First-principles data

We ran AM05 on intermetallic BaMgGa3 [No. 119] and found that its formation enthalpy is -0.40 eV/atom.
We ran HSE06 on MoNa2O2Se2 [No. 15] (remark: doubtful: it relaxed to a cell whose proportions differ from the given one's by over 8%) and found that its theoretical direct band gap is 2.468 eV, its orientationally averaged effective hole mass (harmonic average) is 1.463 m_e, its G_VRH is 7.51 GPa, its E_Hill is 19.71 GPa, its Poisson's ratio (Hill) is 0.311 and its isotropic aggregate V_P is 2.882 km s⁻¹.
When zirconium tungsten nitride (Zr2WN3) [No. 71] is calculated with PBEsol, the theoretical band gap is 0.00 eV.
When Ti4InMgC2 [P-6m2] is calculated with PBEsol, the formation enthalpy is -0.64 eV/atom.
We ran rev-vdW-DF2 on yttrium lutetium bismuth oxide (YLuBiO2) [No. 107] (remark: doubtful: it includes the strain energy of another functional's geometry) and found that its formation enthalpy is -2.82 eV/atom.
When strontium manganese iridium arsenide (SrMnIrAs2) [No. 22] is calculated with LDA, the theoretical band gap is 0.00 eV.
When barium tin sulfide (BaSn2S3) [No. 139] is calculated with LDA (VWN), the theoretical direct band gap is 0.415 eV.
When calcium cadmium silicide (CaCdSi) [No. 129] is calculated with r2SCAN (remark: doubtful), the electrical resistivity at 300 K is 78.6 μΩ-cm.